Calculated properties

low-density a-InGaZnO4 (ρ = 5.53 g/cm³), In atom (bonded to 5 O; 2.81 Å from the defect) at interstitial H (charge -1; as a hydroxyl; nearest metals Ga at 2.4 Å, In at 2.8 Å, In at 2.8 Å, Ga at 2.9 Å and Zn at 2.9 Å) / DFT (r2SCAN) (remark: such values missed their lab check, which had only other elements; a learned potential made the glass; it may ionize in a larger cell; metals trap two of the electrons, and in HSE06 such forms are almost never as stable as charge +1; includes a lasting rearrangement of the glass) / quadrupole coupling constant C_Q of ¹¹⁵In -131 MHz / quadrupolar asymmetry 0.79
the gas-phase dissociative ionization e⁻ + GeMe3(NH2) → GeMe3 + NH2⁺ + 2 e⁻ / PBE0-D3(BJ)//ωB97X-D3(BJ) (remark: not checked against measurements) / Eth (thermochemical, 0 K) 14.76 eV
O interstitial in amorphous In-Ga-Zn-O (In:Ga:Zn = 3:2:1), site relaxing to a peroxide at q = 0, d(O–In) = 2.13, 2.27 Å on the first O and 2.23, 2.25, 2.34 Å on the second / HISS (remark: a learned potential made the glass; not checked against measurements, and a related check on crystals missed; a single hole may be bound too weakly; one site in one model) / effective correlation energy U -0.93 eV
amorphous indium zinc oxide with an atomic In:Zn ratio of 1:5, Zn atom (bonded to 4 O at 1.84 to 2.11 Å), pristine, quenched model 2 / HSE06 on r2SCAN geometries (remark: such values missed their lab check; a learned potential made the glass; the sign means little, as η is near 1) / C_Q(⁶⁷Zn) -33.0 MHz